{"formula": "cubic BAs", "case": "Br interstitial migration, path: the lowest for long-range travel, charge -1", "xc": "r²SCAN", "remark": "a rival form or path lies close; not checked against measurements", "migration barrier at a hydrostatic volume change of -1.5% [eV]": 1.006, "migration barrier at a hydrostatic volume change of +1.5% [eV]": 1.014, "migration barrier at -2% biaxial strain in the (001) plane in the most favourable orientation [eV]": 0.852, "migration barrier at +2% biaxial strain in the (001) plane in the most favourable orientation [eV]": 0.961, "migration barrier at -1% strain under uniaxial stress along [110] in the most favourable orientation [eV]": 1.008, "migration barrier at +1% strain under uniaxial stress along [110] in the most favourable orientation [eV]": 1.119}
{"formula": "monoclinic ZrO2", "case": "Fe interstitial migration, path: the lowest for long-range travel within one plane, charge 0", "xc": "r²SCAN", "remark": "the supercell may bias an open shell's anisotropy; not checked against measurements", "migration barrier at a hydrostatic volume change of -1.5% [eV]": 2.309, "migration barrier at a hydrostatic volume change of +1.5% [eV]": 2.089, "migration barrier at -2% biaxial strain in the (001) plane [eV]": 2.468, "migration barrier at +2% biaxial strain in the (001) plane [eV]": 2.041, "migration barrier at -1% strain under uniaxial stress along [100] [eV]": 2.221, "migration barrier at +1% strain under uniaxial stress along [100] [eV]": 2.181}
{"formula": "rhombohedral LaAlO3", "sg": "R-3c", "case": "Li interstitial migration, path: the lowest for long-range travel, charge +1", "xc": "r²SCAN", "remark": "rough, as the host's stress is far from linear; depends on the cell's size; not checked against measurements", "migration barrier at a hydrostatic volume change of -1.5% [eV]": 0.764, "migration barrier at a hydrostatic volume change of +1.5% [eV]": 0.658, "migration barrier at +2% biaxial strain in the (001) plane [eV]": 0.421}
{"formula": "cubic Sc2O3", "sg": "Ia-3", "case": "Sc-vacancy-assisted migration of Sc-site In, path: the lowest for long-range travel, charge -3", "xc": "r²SCAN", "remark": "a rival form or path lies close; not checked against measurements", "migration barrier at a hydrostatic volume change of -1.5% [eV]": 2.426, "migration barrier at a hydrostatic volume change of +1.5% [eV]": 2.436, "migration barrier at -2% biaxial strain in the (001) plane in the most favourable orientation [eV]": 2.267, "migration barrier at +2% biaxial strain in the (001) plane in the most favourable orientation [eV]": 2.258, "migration barrier at -1% strain under uniaxial stress along [110] in the most favourable orientation [eV]": 2.382, "migration barrier at +1% strain under uniaxial stress along [110] in the most favourable orientation [eV]": 2.407}
{"formula": "cuprite (Cu2O)", "case": "Ge interstitial migration, path: the lowest for long-range travel, charge +2", "xc": "r²SCAN", "remark": "a rival form or path lies close; not checked against measurements", "migration barrier at a hydrostatic volume change of -1.5% [eV]": 0.186, "migration barrier at a hydrostatic volume change of +1.5% [eV]": 0.360, "migration barrier at -2% biaxial strain in the (001) plane in the most favourable orientation [eV]": 0.271, "migration barrier at +2% biaxial strain in the (001) plane in the most favourable orientation [eV]": 0.316, "migration barrier at -1% strain under uniaxial stress along [110] in the most favourable orientation [eV]": 0.276, "migration barrier at +1% strain under uniaxial stress along [110] in the most favourable orientation [eV]": 0.278}
{"formula": "cubic GaP", "case": "Ar interstitial migration, path: the lowest for long-range travel, charge 0", "xc": "r²SCAN", "remark": "not checked against measurements", "migration barrier at a hydrostatic volume change of -1.5% [eV]": 0.865, "migration barrier at a hydrostatic volume change of +1.5% [eV]": 0.819, "migration barrier at -2% biaxial strain in the (001) plane in the most favourable orientation [eV]": 0.864, "migration barrier at +2% biaxial strain in the (001) plane in the most favourable orientation [eV]": 0.778, "migration barrier at -1% strain under uniaxial stress along [110] in the most favourable orientation [eV]": 0.791, "migration barrier at +1% strain under uniaxial stress along [110] in the most favourable orientation [eV]": 0.772}
{"formula": "cassiterite (SnO2)", "case": "Zr interstitial migration, path: the lowest for long-range travel along one line, charge +4", "xc": "r²SCAN", "remark": "a rival form or path lies close; not checked against measurements", "migration barrier at a hydrostatic volume change of -1.5% [eV]": 1.316, "migration barrier at a hydrostatic volume change of +1.5% [eV]": 1.257, "migration barrier at -2% biaxial strain in the (001) plane [eV]": 1.523, "migration barrier at +2% biaxial strain in the (001) plane [eV]": 0.999, "migration barrier at -1% strain under uniaxial stress along [100] in the most favourable orientation [eV]": 1.433, "migration barrier at +1% strain under uniaxial stress along [100] in the most favourable orientation [eV]": 1.378}
{"formula": "hexagonal La2O3", "case": "B interstitial migration, path: the lowest for long-range travel within one plane, charge -1", "xc": "r²SCAN", "remark": "a change of spin could lower the barrier; a rival form or path lies close; the supercell may bias an open shell's anisotropy; not checked against measurements", "migration barrier at a hydrostatic volume change of -1.5% [eV]": 1.419, "migration barrier at a hydrostatic volume change of +1.5% [eV]": 1.707, "migration barrier at -2% biaxial strain in the (001) plane [eV]": 1.573, "migration barrier at +2% biaxial strain in the (001) plane [eV]": 1.561, "migration barrier at -1% strain under uniaxial stress along [100] in the most favourable orientation [eV]": 1.542, "migration barrier at +1% strain under uniaxial stress along [100] in the most favourable orientation [eV]": 1.529}